Computed values

Within rev-vdW-DF2, a parallel bilayer of WGe2N4 in AbBcBbA AbBcBbA stacking (anion positions in capital letters, lowest atomic plane first) (remark: not checked against measurements) is found to have an energy difference from the AbBcBbA BcCaCcB stacking of 65.24 meV per unit cell and an interlayer spacing d (between the facing atomic planes) of 3.461 Å.
a parallel bilayer of WSi2N4 in AbBcBbA AbBcBbA stacking (under +2% biaxial strain, stacking listed bottom to top, anions in uppercase) was studied in r2SCAN+rVV10 (remark: not checked against measurements), where its energy difference from the AbBcBbA BcCaCcB stacking equals 72.29 meV per unit cell and its interlayer spacing d (between the facing atomic planes) equals 3.531 Å.
a bilayer of WSiGeN4 (N-Ge-N-W-N-Si-N from the bottom) on WSi2N4 in AbBcBbA CaAbAaC stacking (stacking listed bottom to top, anions in uppercase, layers strained to a common in-plane lattice constant) was studied in DFT (LDA) (remark: not checked against measurements), where its energy difference from the AbBcBbA BcCaCcB stacking equals 5.63 meV per unit cell, its interlayer spacing d (between the facing atomic planes) equals 2.955 Å, its potential step (top vacuum minus bottom vacuum) equals 442.3 mV, its rigid-layer shear mode frequency equals 13.2 1/cm and its out-of-plane rigid-layer mode frequency equals 22.9 1/cm.
Within optB86b-vdW, a parallel-stacked MoSi2N4 bilayer at the 50% point between AbBcBbA BcCaCcB and AbBcBbA CaAbAaC (under -4% biaxial strain, stacking listed bottom to top, anions in uppercase) (remark: not checked against measurements) is found to have an energy difference from the AbBcBbA BcCaCcB stacking of 8.35 meV per unit cell and an interlayer spacing d (between the facing atomic planes) of 3.049 Å.